r2SCAN predicts that polar Pca2₁ HfO2 containing Eu on 6.25% of cation sites together with compensating O-site vacancies on 1.56% of O sites (zero stress, single Hf30Eu2O63 SQS, single domain, axis 1 ∥ long axis, axis 3 ∥ P (fluorite reference)) (remark: not checked against measurements) has a stiffness matrix element C11 of 359 GPa, a stiffness matrix element C22 of 389 GPa, a stiffness matrix element C33 of 387 GPa, a stiffness matrix element C23 of 127 GPa, a stiffness matrix element C13 of 108 GPa and a stiffness matrix element C12 of 140 GPa.
PBEsol gives polar orthorhombic (Pca21) ZrO2 with Sc on 6.25% of the cation sites and compensating vacancies on 1.56% of the O sites ((001) film at +1% biaxial strain, one quasi-random Zr30Sc2O63 cell, single domain, axis 1 the long one and 3 along the polarization as counted from fluorite) (remark: not checked against measurements) a stiffness matrix element C11 of 309 GPa, a stiffness matrix element C22 of 356 GPa, a stiffness matrix element C33 of 349 GPa, a stiffness matrix element C23 of 116 GPa, a stiffness matrix element C13 of 96 GPa and a stiffness matrix element C12 of 114 GPa.
PBEsol predicts that Ti,C-codoped wurtzite Al0.75Sc0.25N with 8.33% of the cation sites occupied by Ti and 8.33% of the anion sites by C (fully relaxed, single Al32Sc12Ti4C4N44 SQS, single domain) (remark: not checked against measurements) has a stiffness matrix element C11 of 300 GPa, a stiffness matrix element C12 of 154 GPa, a stiffness matrix element C13 of 131 GPa, a stiffness matrix element C33 of 193 GPa and a stiffness matrix element C44 of 101 GPa.
r²SCAN+rVV10 predicts that Sc-substituted wurtzite AlN (25% cation-site substitution) ((0001) layer biaxially strained by -3%, one quasi-random Al36Sc12N48 structure, one polar domain) (remark: not checked against measurements) has a stiffness matrix element C11 of 367 GPa, a stiffness matrix element C12 of 177 GPa, a stiffness matrix element C13 of 136 GPa, a stiffness matrix element C33 of 330 GPa and a stiffness matrix element C44 of 85 GPa.
LDA predicts that polar Pca2₁ Hf0.5Zr0.5O2 containing Cr on 6.25% of cation sites together with compensating O-site vacancies on 1.56% of O sites (zero stress, single Hf15Zr15Cr2O63 SQS, single domain, axis 1 ∥ long axis, axis 3 ∥ P (fluorite reference)) (remark: not checked against measurements) has a stiffness matrix element C11 of 381 GPa, a stiffness matrix element C22 of 392 GPa, a stiffness matrix element C33 of 370 GPa, a stiffness matrix element C23 of 135 GPa, a stiffness matrix element C13 of 128 GPa and a stiffness matrix element C12 of 161 GPa.
r²SCAN+rVV10 predicts that wurtzite GaN with 12.5% Mg and 4.17% Mo on the cation sublattice (fully relaxed, single Ga40Mg6Mo2N48 SQS, single domain) (remark: not checked against measurements) has a stiffness matrix element C11 of 320 GPa, a stiffness matrix element C12 of 129 GPa, a stiffness matrix element C13 of 98 GPa, a stiffness matrix element C33 of 326 GPa and a stiffness matrix element C44 of 85 GPa.
PBEsol predicts that wurtzite GaN with 8.33% Zn and 8.33% Sn on the cation sublattice (fully relaxed, single Ga40Zn4Sn4N48 SQS, single domain) (remark: not checked against measurements) has a stiffness matrix element C11 of 321 GPa, a stiffness matrix element C12 of 124 GPa, a stiffness matrix element C13 of 93 GPa, a stiffness matrix element C33 of 347 GPa and a stiffness matrix element C44 of 83 GPa.
r2SCAN predicts that Ce-substituted Pca2₁ Hf0.5Zr0.5O2, 6.25% of cation sites (ε_biax = 0%, (111) film, one Hf15Zr15Ce2O64 SQS, monodomain, axes: 1 long, 3 along P (P = 0 in fluorite)) (remark: not checked against measurements) has a stiffness matrix element C11 of 356 GPa, a stiffness matrix element C22 of 394 GPa, a stiffness matrix element C33 of 387 GPa, a stiffness matrix element C23 of 132 GPa, a stiffness matrix element C13 of 108 GPa and a stiffness matrix element C12 of 140 GPa.
r2SCAN predicts that wurtzite AlN with 12.5% Ga and 12.5% Y on the cation sublattice (fully relaxed, single Al36Ga6Y6N48 SQS, single domain) (remark: not checked against measurements) has a stiffness matrix element C11 of 326 GPa, a stiffness matrix element C12 of 134 GPa, a stiffness matrix element C13 of 116 GPa, a stiffness matrix element C33 of 306 GPa and a stiffness matrix element C44 of 96 GPa.
PBEsol gives wurtzite AlN with Sc on 37.5% of the cation sites (stress-free, one quasi-random Al30Sc18N48 cell, single domain) a stiffness matrix element C11 of 289 GPa, a stiffness matrix element C12 of 149 GPa, a stiffness matrix element C13 of 136 GPa, a stiffness matrix element C33 of 167 GPa and a stiffness matrix element C44 of 97 GPa.
r2SCAN predicts that Sc-doped wurtzite GaN with Sc on 41.7% of cation sites, filling adjacent (0001) planes one after another (Ga28Sc20N48 supercell, zero stress, monodomain) (remark: not checked against measurements) has a stiffness matrix element C11 of 277 GPa, a stiffness matrix element C12 of 120 GPa, a stiffness matrix element C13 of 116 GPa, a stiffness matrix element C33 of 264 GPa and a stiffness matrix element C44 of 62 GPa.
r²SCAN+rVV10 predicts that polar Pca2₁ ZrO2 containing In on 6.25% of cation sites together with compensating O-site vacancies on 1.56% of O sites (ε_biax = -2%, (111) film, one Zr30In2O63 SQS, monodomain, axes: 1 long, 3 along P (P = 0 in fluorite)) (remark: not checked against measurements) has a stiffness matrix element C11 of 400 GPa, a stiffness matrix element C22 of 391 GPa, a stiffness matrix element C33 of 383 GPa, a stiffness matrix element C23 of 137 GPa, a stiffness matrix element C13 of 133 GPa and a stiffness matrix element C12 of 171 GPa.
r2SCAN gives La-substituted wurtzite GaN (33.3% cation-site substitution) ((0001) layer biaxially strained by -2%, one quasi-random Ga32La16N48 structure, one polar domain) (remark: not checked against measurements) a stiffness matrix element C11 of 189 GPa, a stiffness matrix element C12 of 111 GPa, a stiffness matrix element C13 of 98 GPa, a stiffness matrix element C33 of 215 GPa and a stiffness matrix element C44 of 33 GPa.
r²SCAN+rVV10 predicts that B-substituted wurtzite Al0.67Sc0.33N (8.33% cation-site substitution) ((0001) layer biaxially strained by +3%, one quasi-random Al28Sc16B4N48 structure, one polar domain) (remark: not checked against measurements) has a stiffness matrix element C11 of 278 GPa, a stiffness matrix element C12 of 131 GPa, a stiffness matrix element C13 of 123 GPa, a stiffness matrix element C33 of 144 GPa and a stiffness matrix element C44 of 120 GPa.
LDA predicts that polar Pca2₁ ZrO2 containing Zn on 9.38% of cation sites together with compensating O-site vacancies on 4.69% of O sites (zero stress, single Zr29Zn3O61 SQS, single domain, axis 1 ∥ long axis, axis 3 ∥ P (fluorite reference)) (remark: not checked against measurements) has a stiffness matrix element C11 of 338 GPa, a stiffness matrix element C22 of 342 GPa, a stiffness matrix element C33 of 352 GPa, a stiffness matrix element C23 of 140 GPa, a stiffness matrix element C13 of 130 GPa and a stiffness matrix element C12 of 149 GPa.
LDA predicts that Lu-substituted wurtzite AlN (8.33% cation-site substitution) ((0001) layer biaxially strained by 0%, one quasi-random Al44Lu4N48 structure, one polar domain) (remark: not checked against measurements) has a stiffness matrix element C11 of 359 GPa, a stiffness matrix element C12 of 146 GPa, a stiffness matrix element C13 of 123 GPa, a stiffness matrix element C33 of 317 GPa and a stiffness matrix element C44 of 107 GPa.
r²SCAN+rVV10 gives wurtzite AlN with 8.33% Li and 16.7% Ti on the cation sublattice (fully relaxed, single Al36Ti8Li4N48 SQS, single domain) (remark: not checked against measurements) a stiffness matrix element C11 of 334 GPa, a stiffness matrix element C12 of 134 GPa, a stiffness matrix element C13 of 116 GPa, a stiffness matrix element C33 of 258 GPa and a stiffness matrix element C44 of 103 GPa.
LDA gives Sr-substituted wurtzite Zn0.67Mg0.33O (4.17% cation-site substitution) (fully relaxed, single Zn30Mg16Sr2O48 SQS, single domain) (remark: not checked against measurements) a stiffness matrix element C11 of 203 GPa, a stiffness matrix element C12 of 124 GPa, a stiffness matrix element C13 of 111 GPa, a stiffness matrix element C33 of 187 GPa and a stiffness matrix element C44 of 40 GPa.
r²SCAN+rVV10 predicts that wurtzite AlN with 16.7% Ca and 16.7% Si on the cation sublattice ((0001) layer biaxially strained by +1%, one quasi-random Al32Ca8Si8N48 structure, one polar domain) (remark: not checked against measurements) has a stiffness matrix element C11 of 300 GPa, a stiffness matrix element C12 of 119 GPa, a stiffness matrix element C13 of 100 GPa, a stiffness matrix element C33 of 282 GPa and a stiffness matrix element C44 of 96 GPa.
PBEsol gives Ce-substituted Pca2₁ HfO2, 12.5% of cation sites (ε_biax = 0%, (111) film, one Hf28Ce4O64 SQS, monodomain, axes: 1 long, 3 along P (P = 0 in fluorite)) (remark: not checked against measurements) a stiffness matrix element C11 of 359 GPa, a stiffness matrix element C22 of 382 GPa, a stiffness matrix element C33 of 376 GPa, a stiffness matrix element C23 of 136 GPa, a stiffness matrix element C13 of 121 GPa and a stiffness matrix element C12 of 147 GPa.
HSE06 gives wurtzite AlN with Mg on 16.7% of the cation sites and Sn on 16.7% of the cation sites (stress-free, one quasi-random Al32Mg8Sn8N48 cell, single domain) (remark: not checked against measurements) a stiffness matrix element C11 of 332 GPa, a stiffness matrix element C12 of 125 GPa, a stiffness matrix element C13 of 100 GPa, a stiffness matrix element C33 of 310 GPa and a stiffness matrix element C44 of 97 GPa.
LDA predicts that wurtzite GaN with 4.17% Zn and 4.17% Si on the cation sublattice (fully relaxed, single Ga44Zn2Si2N48 SQS, single domain) (remark: not checked against measurements) has a stiffness matrix element C11 of 365 GPa, a stiffness matrix element C12 of 139 GPa, a stiffness matrix element C13 of 101 GPa, a stiffness matrix element C33 of 409 GPa and a stiffness matrix element C44 of 96 GPa.
PBEsol gives wurtzite GaN with 8.33% Mg and 8.33% Zr on the cation sublattice ((0001) layer biaxially strained by 0%, one quasi-random Ga40Mg4Zr4N48 structure, one polar domain) (remark: not checked against measurements) a stiffness matrix element C11 of 302 GPa, a stiffness matrix element C12 of 128 GPa, a stiffness matrix element C13 of 102 GPa, a stiffness matrix element C33 of 303 GPa and a stiffness matrix element C44 of 79 GPa.
PBEsol gives wurtzite Al0.75Sc0.25N with 8.33% Mg and 8.33% Si on the cation sublattice (fully relaxed, single Al28Sc12Si4Mg4N48 SQS, single domain) (remark: not checked against measurements) a stiffness matrix element C11 of 299 GPa, a stiffness matrix element C12 of 142 GPa, a stiffness matrix element C13 of 124 GPa, a stiffness matrix element C33 of 214 GPa and a stiffness matrix element C44 of 96 GPa.
r2SCAN predicts that Mg-substituted wurtzite ZnO (33.3% cation-site substitution) (fully relaxed, single Zn32Mg16O48 SQS, single domain) (remark: not checked against measurements) has a stiffness matrix element C11 of 207 GPa, a stiffness matrix element C12 of 119 GPa, a stiffness matrix element C13 of 105 GPa, a stiffness matrix element C33 of 197 GPa and a stiffness matrix element C44 of 44 GPa.
LDA gives La-substituted wurtzite Al0.67Sc0.33N (16.7% cation-site substitution) ((0001) layer biaxially strained by -2%, one quasi-random Al24Sc16La8N48 structure, one polar domain) (remark: not checked against measurements) a stiffness matrix element C11 of 205 GPa, a stiffness matrix element C12 of 134 GPa, a stiffness matrix element C13 of 120 GPa, a stiffness matrix element C33 of 207 GPa and a stiffness matrix element C44 of 58 GPa.
r²SCAN+rVV10 predicts that polar orthorhombic (Pca21) ZrO2 with Ca on 3.12% of the cation sites and compensating vacancies on 1.56% of the O sites ((001) film at 0% biaxial strain, one quasi-random Zr31CaO63 cell, single domain, axis 1 the long one and 3 along the polarization as counted from fluorite) (remark: not checked against measurements) has a stiffness matrix element C11 of 362 GPa, a stiffness matrix element C22 of 373 GPa, a stiffness matrix element C33 of 369 GPa, a stiffness matrix element C23 of 124 GPa, a stiffness matrix element C13 of 113 GPa and a stiffness matrix element C12 of 145 GPa.
r²SCAN+rVV10 predicts that wurtzite AlN ((0001) film at +3% biaxial strain, single domain) (remark: not checked against measurements) has a stiffness matrix element C11 of 352 GPa, a stiffness matrix element C12 of 97 GPa, a stiffness matrix element C13 of 105 GPa, a stiffness matrix element C33 of 293 GPa and a stiffness matrix element C44 of 132 GPa.
PBEsol predicts that Al–Sc co-doped polar o-phase Hf0.5Zr0.5O2 (Pca2_1) with Al on 3.12% and Sc on 3.12% of cation sites, compensated by vacancies on 1.56% of O sites (zero stress, single Hf15Zr15AlScO63 SQS, single domain, axis 1 ∥ long axis, axis 3 ∥ P (fluorite reference)) (remark: not checked against measurements) has a stiffness matrix element C11 of 338 GPa, a stiffness matrix element C22 of 374 GPa, a stiffness matrix element C33 of 376 GPa, a stiffness matrix element C23 of 125 GPa, a stiffness matrix element C13 of 104 GPa and a stiffness matrix element C12 of 134 GPa.
r2SCAN predicts that Mg-substituted wurtzite ZnO (66.7% cation-site substitution) ((0001) layer biaxially strained by -1%, one quasi-random Mg32Zn16O48 structure, one polar domain) (remark: not checked against measurements) has a stiffness matrix element C11 of 210 GPa, a stiffness matrix element C12 of 116 GPa, a stiffness matrix element C13 of 101 GPa, a stiffness matrix element C33 of 192 GPa and a stiffness matrix element C44 of 48 GPa.
PBEsol predicts that B-substituted wurtzite GaN (16.7% cation-site substitution) (fully relaxed, single Ga40B8N48 SQS, single domain) (remark: not checked against measurements) has a stiffness matrix element C11 of 387 GPa, a stiffness matrix element C12 of 136 GPa, a stiffness matrix element C13 of 97 GPa, a stiffness matrix element C33 of 354 GPa and a stiffness matrix element C44 of 103 GPa.
r²SCAN+rVV10 gives wurtzite AlN with 16.7% Mg and 16.7% Ge on the cation sublattice (fully relaxed, single Al32Mg8Ge8N48 SQS, single domain) (remark: not checked against measurements) a stiffness matrix element C11 of 360 GPa, a stiffness matrix element C12 of 129 GPa, a stiffness matrix element C13 of 100 GPa, a stiffness matrix element C33 of 344 GPa and a stiffness matrix element C44 of 106 GPa.